Computed values

HSE06 predicts that the cadmium zinc telluride CdZnTe2 (Cm) has a calculated width of the largest electronic gap close to E_F of 1.762 eV and a calculated energy gap between occupied and unoccupied states of 1.762 eV.
PBEsol predicts that a germanium atom occupying a bismuth lattice site in zinc bismuth oxide ZnBi2O4 (C2/m) (1 in every 8 substituted) has a ΔE_sub of 0.46 eV.